Calculated properties

* wurtzite aluminium nitride, H at the N position (HN): r2SCAN with HSE06 band edges transition level above valence band (+2/0) 3.26 eV, transition level below conduction band (+2/0) 2.34 eV, transition level above valence band (0/-1) 4.89 eV, transition level below conduction band (0/-1) 0.71 eV, transition level above valence band (-1/-2) 5.38 eV, transition level below conduction band (-1/-2) 0.22 eV
* Zr₂Pt₂GaSb (I-42d, tetragonal), N at the Sb position (NSb): HSE transition level above valence band (-3/-4) 1.34 eV, transition level below conduction band (-3/-4) 0.06 eV